Simulation summary

MVS predicts that a rhenium dopant on a germanium site (Re_Ge) in pyrite-type GeN2 (Pa-3) (1 of 8 replaced) has a net spin moment of the cell of 3 μB and a largest spin moment on one atom of 2.304 μB.

r²SCAN predicts that an aluminum dopant on a germanium site (Al_Ge) in dicalcium germanate (Ca2GeO4) (Fddd) (1 of 6 replaced) has a net spin moment of the cell of 1 μB and a largest spin moment on one atom of 0.189 μB.

GGA-PBEsol gives a neutral chromium monovacancy (V_Cr) in La2CoCrO6 (R-3) (supercell of 40 atoms) a net spin moment of the cell of 6 μB and a largest spin moment on one atom of 1.891 μB.

vdW-DF-cx predicts that a chlorine dopant on a selenium site (Cl_Se) in Mg2CuGaSe4 (I-42m) (1 of 20 replaced) has a net spin moment of the cell of 0.926 μB and a largest spin moment on one atom of 0.357 μB.

GGA-PBEsol gives a neutral manganese monovacancy (V_Mn) in cesium manganese tribromide (CsMnBr3) (P6_3/mmc) (supercell of 30 atoms) (remark: not the ground state) a net spin moment of the cell of 23 μB and a largest spin moment on one atom of 4.337 μB.

PBEsol+SOC predicts that Br substituting for S (site 2 of 3) in BeY3CrS7 (P63) (1 in 14) (remark: not the ground state) has a net spin moment of the cell of 6.977 μB, a largest spin moment on one atom of 3.225 μB and a largest orbital moment on one atom, in size of 0.016 μB.

r²SCAN+D3(BJ)-ATM predicts that Au substituting for Mg in antifluorite Mg2Ge (Fm-3m) (1 in 16) (remark: doubtful: the moment doesn't fit the electron count, so bands are partly filled on this k-mesh) has a net spin moment of the cell of 0.777 μB and a largest spin moment on one atom of 0.073 μB.

r²SCAN gives a nitrogen dopant on an oxygen site (N_O) (site 6 of 8) in ordered Mg0.25Cd0.5Zn0.25O (Cm) (6.25% N doping) a net spin moment of the cell of 1 μB and a largest spin moment on one atom of 0.646 μB.

GGA-PBEsol predicts that a neutral iodine-on-tellurium antisite (I_Te) in K2TeBr4I2 (I4/m) (supercell of 36 atoms) has a net spin moment of the cell of 1.002 μB and a largest spin moment on one atom of 0.210 μB.

r²SCAN+rVV10 gives an oxygen dopant on a fluorine site (O_F) in CrNiF6 (R-3) (1 of 24 replaced) a net spin moment of the cell of 1 μB and a largest spin moment on one atom of 1.821 μB.

GGA-PBEsol predicts that Ni substituting for Cr (site 1 of 2) in CaCr2HfO6 (R3) (1 in 8) (remark: doubtful) has a net spin moment of the cell of 0.250 μB and a largest spin moment on one atom of 2.323 μB.

r²SCAN gives Ir substituting for Ni in ilmenite NiTiO3 (R-3) (1 in 8) a net spin moment of the cell of 13 μB and a largest spin moment on one atom of 1.629 μB.

HISS predicts that a fluorine dopant on an oxygen site (F_O) (site 1 of 11) in Magnéli phase Ti6O11 (P-1) (1 of 22 replaced) has a net spin moment of the cell of 5 μB and a largest spin moment on one atom of 0.711 μB.

r²SCAN+D3(BJ) predicts that a silver dopant on a cadmium site (Ag_Cd) (site 2 of 2) in ordered Mg0.5Cd0.5Se (Cm) (1 of 8 replaced) has a net spin moment of the cell of 1 μB and a largest spin moment on one atom of 0.178 μB.

GGA-PBEsol gives S substituting for N (site 1 of 3) in SrMg2CrN4 (Pmn21) (1 in 16) a net spin moment of the cell of 1 μB and a largest spin moment on one atom of 0.602 μB.

BLYP+D3(BJ) predicts that a sulfur dopant on a nitrogen site (S_N) in alpha-trilithium nitride (1 of 8 replaced) (remark: doubtful: the moment doesn't fit the electron count, so bands are partly filled on this k-mesh) has a net spin moment of the cell of 0.630 μB and a largest spin moment on one atom of 0.047 μB.

GGA-PBEsol gives Ta substituting for Sr in rock-salt SrO (Fm-3m) (1 in 16) (remark: doubtful) a net spin moment of the cell of 0.388 μB and a largest spin moment on one atom of 0.088 μB.

AM05+U predicts that a neutral O vacancy in CdFe2O4 (I41/amd) (28-atom cell) has a net spin moment of the cell of 0.000 μB and a largest spin moment on one atom of 4.343 μB.

GGA-PBEsol predicts that an arsenic dopant on a sulfur site (As_S) (site 4 of 5) in MgZn5S5Se (R3m) (1 of 20 replaced) (remark: doubtful: the moment doesn't fit the electron count, so bands are partly filled on this k-mesh) has a net spin moment of the cell of 0.778 μB and a largest spin moment on one atom of 0.283 μB.

B1WC gives a phosphorus dopant on a selenium site (P_Se) (5-fold site) in ordered Rb0.5K0.5FeSe2 (C2) (1 of 16 replaced) a net spin moment of the cell of 1 μB and a largest spin moment on one atom of 3.455 μB.

r²SCAN gives a gallium dopant on an indium site (Ga_In) (12-fold site) in CeIrIn5 (P4/mmm) (1 of 20 replaced) (remark: doubtful) a net spin moment of the cell of 4.047 μB.

GGA-PBEsol gives a vanadium dopant on a silver site in chalcopyrite AGS (I-42d) (1 of 8 replaced) (remark: doubtful: the moment doesn't fit the electron count, so bands are partly filled on this k-mesh) a net spin moment of the cell of 3.778 μB and a largest spin moment on one atom of 2.490 μB.

GGA-PBEsol gives a germanium dopant on a nickel site (Ge_Ni) in L12 Ni3Fe (Pm-3m) (1 of 24 replaced) (remark: doubtful) a net spin moment of the cell of 36.86 μB.

HSE predicts that a selenium dopant on a tellurium site (Se_Te) in UAsTe (P4/nmm) (1 of 8 replaced) has a net spin moment of the cell of 19.78 μB and a largest spin moment on one atom of 2.671 μB.